DFT results

At the GGA-PBEsol level, randomly placed O atoms on N sites in W2N (space group I41/amd) (12.0 per 100 lattice sites, or 36% of the N sites) shows a mass density of 17.6 g/cm³ and a volume change relative to the perfect crystal with the same number of lattice sites (uncertainty at least 0.5 percentage points) of 1.1 %. At the r²SCAN+rVV10 level, monoclinic (P21/c) Hf0.5Zr0.5O2 with Si on 6.25% of the cation sites (clamped to the polar phase's (001) plane at +3% biaxial strain, in its own lowest orientation, one quasi-random Hf15Zr15Si2O64 cell) shows a ρ of 7.517 g/cm³ and an effective frequency of the polar phonons of 342 cm⁻¹. According to r²SCAN+rVV10, tetragonal (P42/nmc) Hf0.5Zr0.5O2 with Ti on 6.25% of the cation sites (clamped to the polar phase's (111) plane at +3% biaxial strain, in its own lowest orientation, one quasi-random Hf15Zr15Ti2O64 cell) (remark: the tetragonal cell is distorted, and is tetragonal only on average) has a ρ of 7.874 g/cm³ and an effective frequency of the polar phonons of 199 cm⁻¹. According to GGA-PBEsol, randomly placed Al atoms on Ta sites in TaN (space group Fm-3m) (12.0 per 100 lattice sites, or 24% of the Ta sites) (remark: the perfect host distorts too) has a mass density of 13.1 g/cm³ and a volume change relative to the perfect crystal with the same number of lattice sites (uncertainty at least 0.5 percentage points) of -4.2 %. At the GGA-PBEsol level, randomly distributed Ti vacancies in Al3Ti (titanium trialuminide) (space group #139) (D0₂₂ structure, 6.2 defects per 100 lattice sites, i.e. 25% of the Ti sublattice) shows a mass density of 3.15 g/cm³ and a volume change relative to the perfect crystal with the same number of lattice sites (uncertainty at least 0.5 percentage points) of -1.0 %. According to r²SCAN+rVV10, Hf0.5Zr0.5O2 (Pca2₁) doped with Si at 3.12% of the cation sublattice (σ = 0, single SQS configuration, Zr16Hf15SiO64) has a ρ of 8.082 g/cm³ and an effective frequency of the polar phonons of 310 cm⁻¹. At the r²SCAN+rVV10 level, the polar Pca2₁ phase of HfO2 with 6.25 cat.% Al and compensating vacancies on 1.56% of O sites ((001) thin film under +1% biaxial strain, one quasirandom Hf30Al2O63 supercell) shows a ρ of 9.992 g/cm³ and an effective frequency of the polar phonons of 286 cm⁻¹. At the rev-vdW-DF2 level, solid Al(NMe3)2Cl2H (4 formula units per primitive unit cell of the Pnma molecular crystal) shows a mass density of 1.271 g/cm³, a length of the shortest crystallographic axis of 9.097 angstrom, a median(a, b, c) of 10.411 angstrom and a length of the longest crystallographic axis of 11.982 angstrom. At the r²SCAN+rVV10 level, polar orthorhombic (Pca21) HfO2 with Si on 6.25% of the cation sites ((111) film at -1% biaxial strain, one quasi-random Hf30Si2O64 cell) shows a ρ of 10.201 g/cm³ and an effective frequency of the polar phonons of 297 cm⁻¹. At the r²SCAN+rVV10 level, polar orthorhombic (Pca21) Hf0.75Zr0.25O2 with Sr on 6.25% of the cation sites and compensating vacancies on 3.12% of the O sites (stress-free, one quasi-random Hf23Zr7Sr2O62 cell) shows a ρ of 9.076 g/cm³ and an effective frequency of the polar phonons of 299 cm⁻¹. At the GGA-PBEsol level, random substitution of silicon by carbon in NiSi (nickel monosilicide) (space group #62) (3.1 defects per 100 lattice sites, i.e. 6% of the Si sublattice) shows a mass density of 6.12 g/cm³ and a volume change relative to the perfect crystal with the same number of lattice sites (uncertainty at least 0.5 percentage points) of -1.7 %. According to r²SCAN+rVV10, tetragonal (P42/nmc) HfO2:Y with Y at a cation-site fraction of 6.25% and compensating V_O at an O-site fraction of 1.56% (coherent with the (111) plane of the polar phase at 0% biaxial strain, in its own most stable orientation, one SQS supercell (Hf30Y2O63)) (remark: the tetragonal cell is distorted, and is tetragonal only on average) has a ρ of 10.212 g/cm³ and an effective frequency of the polar phonons of 193 cm⁻¹.